r²SCAN predicts that a (111)-oriented Sc$_{4}$NiAu$_{3}$ surface in P4/mmm, #123 (no spin) has a work function φ of 3.44 eV.

r²SCAN gives a (103)-oriented Y$_{2}$Zr$_{3}$Si$_{4}$ surface in P4$_{1}$2$_{1}$2, #92 a work function φ of 3.54 eV.

r²SCAN predicts that the (010) surface of Sc5As2 in C2/c has a work function φ of 3.50 eV.

r2SCAN+rVV10 gives the (10-13) surface of Th2PtAs2 in P63/mmc a work function φ of 3.66 eV.

r²SCAN gives the (301) surface of LiCa3Ni in Pnma (no spin) a work function φ of 2.76 eV.

r²SCAN predicts that a (10$\bar{1}$4)-oriented Sc$_{4}$HfN$_{4}$ surface in R$\bar{3}$m, #166 has a work function φ of 2.72 eV.

r²SCAN predicts that a (221)-oriented CsCl-type TiCo surface has a work function φ of 3.59 eV.

r²SCAN predicts that a (011)-oriented Sc$_{6}$TeSe$_{2}$ surface in P2$_{1}$/c, #14 has a work function φ of 3.83 eV.

r²SCAN gives a (101)-oriented CaRhIn surface in Pnma, #62 a work function φ of 2.98 eV.

GGA-PBEsol gives a (211)-oriented ZrMo$_{7}$ surface in P4/mmm, #123 a work function φ of 3.86 eV.

r²SCAN predicts that a (0001)-oriented Sc$_{8}$C$_{3}$N surface in R$\bar{3}$m, #166 has a work function φ of 4.29 eV.

r2SCAN+rVV10 predicts that a (001)-oriented Nb$_{2}$AuAl$_{3}$ surface in P4/mmm, #123 has a work function φ of 4.99 eV.

r²SCAN gives a (041)-oriented TbMn$_{4}$Si$_{2}$ surface in Cmmm, #65 a work function φ of 3.87 eV.

r²SCAN predicts that a (331)-oriented L21 Ru$_{2}$FeSi surface has a work function φ of 4.55 eV.

r²SCAN gives a (10$\bar{1}$0)-oriented V$_{2}$GaN MAX phase surface a work function φ of 3.93 eV.

r²SCAN gives a (100)-oriented Co$_{3}$Ga$_{2}$Ge surface in Cmmm, #65 a work function φ of 4.68 eV.

GGA-PBEsol predicts that the (001) surface of Ca2MgPd2 in Immm has a work function φ of 2.49 eV.

r²SCAN gives the (221) surface of Zr2NbSi2 in P4/mbm a work function φ of 3.97 eV.

r²SCAN gives the (100) surface of MgCuSn in F-43m a work function φ of 4.06 eV.

r²SCAN predicts that a (011)-oriented DyTcFe surface in Imma, #74 has a work function φ of 2.67 eV.

r²SCAN gives a (111)-oriented NdFeGe$_{2}$ surface in P2$_{1}$/m, #11 a work function φ of 4.03 eV.

r²SCAN predicts that a (101)-oriented BaRh$_{2}$Ga$_{2}$ surface in Fddd, #70 has a work function φ of 3.54 eV.

r²SCAN gives a (105)-oriented La$_{3}$Cu$_{2}$ surface in I4/mmm, #139 a work function φ of 3.03 eV.

r²SCAN gives a (35$\bar{8}$1)-oriented W$_{6}$Mo surface in R$\bar{3}$, #148 a work function φ of 4.26 eV.